Sr$_3$P$_2$S$_8$ (P$\bar{3}$m1)
functional: DFT (r2SCAN)
electric field gradient (EFG) V$_{zz}$ at phosphorus nuclei: -0.132 ×10²¹ V/m²
(V$_{xx}$ − V$_{yy}$)/V$_{zz}$ at the P site: 0.00

YAu2Ga2 (I4/mmm)
functional: DFT (r2SCAN)
number of 4p electrons per gallium atom in filled states: 2.3
E$_F$-referenced center of mass of the occupied Ga 4p partial DOS: -3.77 eV